{"formula": "TiWGe₂Si₂", "sg": "#22", "case": "vanadium dopant on a titanium site, dopant: V, 25%", "xc": "r²SCAN", "density of states within about 0.4 eV of the Fermi level [states/eV per atom]": 0.375}
{"formula": "NbWS₄", "sg": "#187", "case": "neutral niobium-site vacancy, supercell of 24 atoms", "xc": "PBE+D3(BJ)", "density of states within about 0.4 eV of the Fermi level [states/eV per atom]": 0.280}
{"formula": "tetragonal YC2", "sg": "I4/mmm", "case": "neutral C vacancy, 24-atom cell", "xc": "LDA", "density of states within about 0.4 eV of the Fermi level [states/eV per atom]": 0.243}
{"formula": "Ag2In3", "sg": "P-3m1", "case": "neutral Ag vacancy, 30-atom cell", "xc": "GGA-PBEsol", "remark": "doubtful", "density of states within about 0.4 eV of the Fermi level [states/eV per atom]": 0.340}
{"formula": "Ta", "sg": "Im-3m", "xc": "GGA-PBEsol", "density of states within about 0.4 eV of the Fermi level [states/eV per atom]": 1.265}
{"formula": "ordered Sn₀.₂₅Ge₀.₇₅", "sg": "#42", "xc": "GGA-PBEsol", "density of states within about 0.4 eV of the Fermi level [states/eV per atom]": 0.110, "shear modulus (Hill average) [GPa]": 26.88, "Young's modulus (Hill average) [GPa]": 69.12, "Poisson's ratio (Hill average)": 0.285, "Vickers hardness (empirical estimate) [GPa]": 4.060, "longitudinal speed of sound in a polycrystal [km/s]": 4.171}
{"formula": "MoCr3B4", "sg": "Amm2", "xc": "GGA-PBEsol", "density of states within about 0.4 eV of the Fermi level [states/eV per atom]": 0.630}
{"formula": "V₃GeN", "sg": "#63", "case": "boron dopant on a nitrogen site, 1 in every 6 substituted", "xc": "LDA", "density of states within about 0.4 eV of the Fermi level [states/eV per atom]": 0.771}